SrLaVO₄ (space group Cmmm)
functional: BLYP
remark: doubtful: it includes the strain energy of another functional's geometry
energy relative to the ordered I4mm structure: 4.616 meV per atom

Pt₂CoPdNi₄Si₄ (space group Amm2)
functional: mBEEF
remark: doubtful: it includes the strain energy of another functional's geometry
energy relative to the ordered I4mm structure: -6.066 meV per atom

Pt₂Ni₂AgRu₃ (space group Pmm2)
functional: HSE06
remark: doubtful: it includes the strain energy of another functional's geometry
energy relative to the ordered I4mm structure: -117.4 meV per atom

HfZrTi2As2 (space group Cmmm)
functional: vdW-DF-cx
remark: doubtful: it includes the strain energy of another functional's geometry
energy relative to the ordered I4mm structure: 0.139 meV per atom

PdRh₃Ni₄As₂P₂ (space group Pmm2)
functional: SevenNet-l3i5 (machine-learned potential)
energy relative to the ordered I4mm structure: -18.27 meV per atom

GdCoPbSi₂ (space group Ama2)
functional: HSE06
remark: doubtful: it includes the strain energy of another functional's geometry
energy relative to the ordered I4mm structure: -35.38 meV per atom

Hf₄Ag₃PdCu₄ (space group Pmm2)
functional: HSE06
remark: doubtful: it includes the strain energy of another functional's geometry
energy relative to the ordered I4mm structure: -2.184 meV per atom

MgCo₂AsP (space group Fmm2), ordered, space group Fmm2
functional: HSE06
remark: doubtful: it includes the strain energy of another functional's geometry
energy relative to the ordered I4mm structure: -105.6 meV per atom

BaSrHfS₄ (space group Cmmm)
functional: HSE06
energy relative to the ordered I4mm structure: 0.178 meV per atom

TaV₃Pd₄ (space group P1̄)
functional: PET-OMAD-S (machine-learned potential)
remark: doubtful
energy relative to the ordered I4mm structure: -9.205 meV per atom

Nb₄Ru₄CN₃ (space group P1̄)
functional: HSEsol
remark: doubtful: it includes the strain energy of another functional's geometry
energy relative to the ordered I4mm structure: -6.723 meV per atom

La3NdTe4Cl4 (space group Pmm2)
functional: B3PW91
remark: doubtful: it includes the strain energy of another functional's geometry
energy relative to the ordered I4mm structure: -0.315 meV per atom

K₄Ca₄AsP₃ (space group Amm2)
functional: PET-OMat-S (machine-learned potential)
energy relative to the ordered I4mm structure: -0.086 meV per atom

BaSrMgS2I2 (space group Cmmm)
functional: r²SCAN
energy relative to the ordered I4mm structure: 0.174 meV per atom

MgZr₂ScRu₂ (space group I4/mmm)
functional: TPSS
remark: doubtful: it includes the strain energy of another functional's geometry
energy relative to the ordered I4mm structure: -14.06 meV per atom

Ti₄NbW₃Cu₄ (space group P1̄)
functional: HSE06
remark: doubtful: it includes the strain energy of another functional's geometry
energy relative to the ordered I4mm structure: 1.282 meV per atom

CaPd₅AlGa (space group Cmcm)
functional: OFR2
remark: doubtful: it includes the strain energy of another functional's geometry
energy relative to the ordered I4mm structure: -0.373 meV per atom